First-principles data

MgTiTeO6 (P-31c), at 600 K by r2SCAN meta-GGA -> a-axis phonon thermal conductivity κph 4.0 W/m·K, lattice thermal conductivity along [010] 4.0 W/m·K, phonon thermal conductivity parallel to c 2.6 W/m·K
CsYMo2O8 (P2/c), mobile electrons by r2SCAN with spin–orbit coupling -> Seebeck coefficient at 600 K and a carrier concentration of 1e+18 cm⁻³ -747 μV/K, Seebeck coefficient at 600 K and a carrier concentration of 1e+19 cm⁻³ -549 μV/K, Seebeck coefficient at 600 K and a carrier concentration of 1e+20 cm⁻³ -352 μV/K, Seebeck coefficient at 600 K and a carrier concentration of 1e+21 cm⁻³ -164 μV/K